Simulation summary

crystal  case  theory  remark  result
CsCl-type RuAl(110) / about 10 Å of melt-quenched Ti2ON / CsCl-type RuAl(110) junction  arithmetic mean of 3 small samples, bottom-up order, close-packed directions of the two crystals parallel  r²SCAN + Landauer transport  this method missed its lab check on sharp joins of pure metals; a learned potential made the glass; the film is partly ordered  areal resistance 7.61 fΩ m²
bcc W Σ3[1-10](774)/(558) ATGB  -  PBEsol + spin-orbit coupling + Landauer transport  the same calculation in r2SCAN missed its lab check  areal resistance 1.51 fΩ m²; average reflection probability R for electrons incident from the (774) grain 54.1 %; average reflection probability R for electrons incident from the (558) grain 54.3 %; conductance per area from the Landauer formula 0.3593 ×10¹⁵ S/m²
hcp Ru(0001) / 3 atomic planes of N-terminated rock-salt TiN(111) / fcc Rh(111) junction  stacking sequence from the bottom, 9:7:9 surface-cell match, coherency strain at most 1.4%, relative azimuthal rotation of close-packed rows between neighbours 19° then 19°  PBEsol + Landauer transport  the same calculation in r2SCAN missed its lab check on sharp joins of pure metals; an idealized interface  areal resistance 2.59 fΩ m²; mean electron reflectivity seen from the lower Ru 81.2 %; mean electron reflection probability for incidence from the upper Rh 85.3 %; conductance per area from the Landauer formula 0.3217 ×10¹⁵ S/m²
the fcc Cu(111) / Lu-terminated CrB-type LuSi(010) junction  listed from the bottom up, matched at 6:2 surface cells, strained by up to 3%, close-packed rows parallel  LAK + Landauer transport  the same calculation in r2SCAN missed its lab check on sharp joins of pure metals; an idealized interface  areal resistance 3.08 fΩ m²; mean electron reflectivity seen from the lower Cu 82.8 %; R̄ for electrons incident from the upper LuSi 35.4 %; conductance per area from the Landauer formula 0.1920 ×10¹⁵ S/m²
Σ13 (320)[001] symmetric tilt grain boundary in rock-salt TiN  -  r²SCAN + Landauer transport  this method missed its lab check on pure metals' clean boundaries; may not be converged  areal resistance 1.06 fΩ m²; mean probability of electron backscattering at the interface 57.0 %; conductance per area from the Landauer formula 0.5366 ×10¹⁵ S/m²
the Σ19 (331)[1-10] symmetric tilt grain boundary in bcc Nb  -  r²SCAN + Landauer transport  this method missed its lab check  areal resistance 0.627 fΩ m²; mean probability of electron backscattering at the interface 53.9 %; conductance per area from the Landauer formula 0.8600 ×10¹⁵ S/m²
the Σ3 (22-1)/(001)[1-10] asymmetric tilt grain boundary in fcc Au  -  PBEsol + spin-orbit coupling + Landauer transport  the same calculation in r2SCAN missed its lab check  areal resistance 0.224 fΩ m²; average reflection probability R for electrons incident from the (22-1) grain 16.4 %; average reflection probability R for electrons incident from the (001) grain 16.1 %; conductance per area from the Landauer formula 0.7254 ×10¹⁵ S/m²
Σ3 asymmetric tilt grain boundary with (44-5) and (-2-27) boundary planes about the [1-10] axis in CsCl-type RhAl  -  PBEsol + Landauer transport  the same calculation in r2SCAN missed its lab check on pure metals' clean boundaries; may not be converged  areal resistance 4.10 fΩ m²; average reflection probability R for electrons incident from the (44-5) grain 63.5 %; average reflection probability R for electrons incident from the (-2-27) grain 65.5 %; conductance per area from the Landauer formula 0.1571 ×10¹⁵ S/m²
Σ7 (321)[-111] symmetric tilt grain boundary in fluorite NiSi2  -  PBEsol + Landauer transport  the same calculation in r2SCAN missed its lab check on pure metals' clean boundaries  areal resistance 3.37 fΩ m²; mean probability of electron backscattering at the interface 66.6 %; conductance per area from the Landauer formula 0.1978 ×10¹⁵ S/m²
[1-10] Σ3 asymmetric tilt GB of face-centered cubic Al, boundary plane (11 11 -7)/(-1 -1 17)  -  PBEsol + Landauer transport  the same calculation in r2SCAN missed its lab check; may include another fault beside the boundary; a lower structure may exist  areal resistance 0.218 fΩ m²; average reflection probability R for electrons incident from the (11 11 -7) grain 22.9 %; average reflection probability R for electrons incident from the (-1 -1 17) grain 26.4 %; conductance per area from the Landauer formula 1.131 ×10¹⁵ S/m²
Σ53 (950)[001] symmetric tilt grain boundary in fcc Cu  -  PBEsol + Landauer transport  the same calculation in r2SCAN missed its lab check  areal resistance 0.136 fΩ m²; mean probability of electron backscattering at the interface 13.6 %; conductance per area from the Landauer formula 1.003 ×10¹⁵ S/m²
the Σ83 (735)[11-2] symmetric tilt grain boundary in CsCl-type IrAl  -  PBEsol + Landauer transport  the same calculation in r2SCAN missed its lab check on pure metals' clean boundaries; may not be converged  areal resistance 8.05 fΩ m²; mean probability of electron backscattering at the interface 72.5 %; conductance per area from the Landauer formula 0.08996 ×10¹⁵ S/m²
asymmetric 35° grain boundary (4 -7 7)/(-8 -3 3) in D022 Al3Ti  -  PBEsol + Landauer transport  the same calculation in r2SCAN missed its lab check on pure metals' clean boundaries; a form of nearly equal energy has another resistance; without spin, though a magnetic state lies lower  areal resistance 2.38 fΩ m²; average reflection probability R for electrons incident from the (4 -7 7) grain 55.0 %; average reflection probability R for electrons incident from the (-8 -3 3) grain 56.2 %; conductance per area from the Landauer formula 0.2336 ×10¹⁵ S/m²
(20-25) twin–matrix interface in MoP (structure type WC)  -  LAK + Landauer transport  the same calculation in r2SCAN missed its lab check on pure metals' clean boundaries; a lower structure may exist; may depend on the cell's size  areal resistance 2.07 fΩ m²; mean probability of electron backscattering at the interface 59.5 %; conductance per area from the Landauer formula 0.2877 ×10¹⁵ S/m²
symmetric tilt boundary on the (22-45) plane of hcp ruthenium, rotation axis [1-100]  -  LAK + Landauer transport  the same calculation in r2SCAN missed its lab check  areal resistance 0.609 fΩ m²; mean probability of electron backscattering at the interface 51.2 %; conductance per area from the Landauer formula 0.8405 ×10¹⁵ S/m²
asymmetric 35.4° grain boundary (1 -4 1)/(-11 -4 5) (Σ27) in fluorite AuAl2  -  PBEsol + Landauer transport  the same calculation in r2SCAN missed its lab check on pure metals' clean boundaries; may not be converged  areal resistance 1.11 fΩ m²; average reflection probability R for electrons incident from the (1 -4 1) grain 45.8 %; average reflection probability R for electrons incident from the (-11 -4 5) grain 44.9 %; conductance per area from the Landauer formula 0.4091 ×10¹⁵ S/m²